CuPN2 (space group R-3m) | r2SCAN | ΔE_f -0.12 eV/atom
CuF24Ni8 (space group Pmmm) | r²SCAN, from the Fermi surface | mean plasma frequency 2.08 eV
Bi2SeS2 (space group R-3m), temperature: 900, carriers: holes, doping: 19 | r2SCAN | hole mobility μ_h at 900 K along the second-highest-mobility axis (AMSET) 4 cm2/V·s | polar optical phonon (POP) fraction of intrinsic hole scattering at 900 K 86 % | hole POP scattering rate at 900 K (undoped crystal) 425.4 per ps | hole mobility at p = 10¹⁹ cm⁻³ and 900 K (AMSET) 3 cm2/V·s | AMSET electrical conductivity at 900 K for a hole concentration of 10¹⁹ cm⁻³ 22 S/cm | doping-optimised p-type AMSET power factor along the most favourable axis at 900 K 16.9 μW/(cm K²)
(C2H6)(CH4)(HCl)2(PClF2) (space group P1) | r²SCAN+rVV10 | bulk modulus B_0 6 GPa